Calculated properties

pristine rhodium (111) substrate, surface Rh atom (bonded to 9 Rh, and to I of the adsorbate; level with the adsorbate-free surface's top heavy atom; one of 7 alike) beside reacted TiI4 (split into I3Ti (on Rh) and I (on Rh)), 1.01 nm⁻² coverage by RPBE ΔSCF on r²SCAN+rVV10 geometries (remark: its lab check passed, but had no case like this; other products may be lower) → Rh 3d5/2 core-level binding energy (CLBE, Fermi-level reference, aligned to one measured peak) 306.87 eV, Rh 3d5/2 binding energy shift relative to the substrate peak -0.35 eV